DFT results

Calculations on the ligand transfer Cl* + Hhfac → hfac* + HCl, which hands hfac to a top Ga atom (originally bonded to 3 N and 2 Cl) on GaN(0001):Cl (3 Cl per 4 top Ga) (1.05 nm² cell) with ωB97M-V//r2SCAN+rVV10 (remark: not checked against measurements; other bonds change too; the polar slab has an unscreened field) yield a reaction energy (from the separated reactants to the separated products) of 0.28 eV and a reaction energy (from the separated reactants to the adsorbed products, before desorption) of 0.36 eV.

With RPBE//r2SCAN+rVV10, we obtain for the ligand transfer F* + SiCl4 → Cl* + SiFCl3, which hands Cl to a top Al atom (originally bonded to 5 F; already with 1 Cl in place of as many F) on α-AlF3(01-12) at its fivefold-coordinated site (1.92 nm² cell) (remark: not checked against measurements; other bonds change too; the ligand ends on another atom) a reaction energy (from the separated reactants to the separated products) of -0.04 eV and a desorption energy of the gaseous product of -1.43 eV.

With rev-vdW-DF2, we obtain for the elementary step *WF6 + *AlH2 → *WF5 + *AlH2F on the W(110) surface (remark: this method puts whole depositions too far uphill; an adsorbed state has a lower form, perhaps behind a barrier) a reaction energy (each species adsorbed separately) of -2.98 eV.

With optB88-vdW//rev-vdW-DF2, we obtain for the surface reaction Co(CH2CHCH2)(CO)3(ads) + O(ads) → Co(CH2CHCH)(CO)3(ads) + OH(ads) on Co(0001) (remark: this method puts whole depositions too far uphill; a ligand is bound by another atom than usual) a reaction energy (each species adsorbed separately) of 0.01 eV.

Calculations on the etch step (*C)3Si• + CCl4(g) → (*C)3SiCl + CCl3(g) (the dangling bond taking Cl from CCl4) on H-covered 4H-SiC(0001) with one adatom bound to each topmost Si (0.98 nm² cell) with rev-vdW-DF2//r2SCAN+rVV10 (remark: not checked against measurements; on the hexagonally stacked one of this polytype's two terraces) yield a reaction energy (from the separated reactants to the separated products) of -1.80 eV, a reaction energy (from the separated reactants to the adsorbed products, before desorption) of -2.08 eV and a desorption energy of the gaseous product of 0.27 eV.

With rev-vdW-DF2, we obtain for the surface reaction CHCHCCHCH(ads) + O(ads) → CHCHCCHC(ads) + OH(ads) on Ir(100) (remark: not checked against measurements) a reaction energy (each species adsorbed separately) of 0.41 eV.

Calculations on the reaction CH3C(CH2)NH* → CH2C(CH2)NH* + H* on Hf/N-terminated HfN(100) with r2SCAN+rVV10//rev-vdW-DF2 (remark: not checked against measurements) yield a reaction energy (each species adsorbed separately) of -0.43 eV.

Calculations on the reaction SiH2Cl2* → SiH2Cl* + Cl* on Si-terminated MnP-type RhSi(011) (axes b < a < c) precovered with 8.8 Cl per nm² (1.58 nm² cell) with rev-vdW-DF2 (remark: not checked against measurements; the layer rearranges into a higher form than its reference, and a lower one may exist; an adsorbed state may be short-lived) yield a reaction energy (each species adsorbed separately) of -0.07 eV.